Simulation summary

| formula | symmetry | system | method | calculated smallest direct gap [eV] |
|---|---|---|---|---|
| C2H7N3O2 | P-1 | at 1 GPa | LDA | 3.540 |